DFT results

| crystal | space group | method | total magnetic moment per atom [μB/atom] |
|---|---|---|---|
| Mg2MnTi3S8 | R-3m | r2SCAN | 0.50 |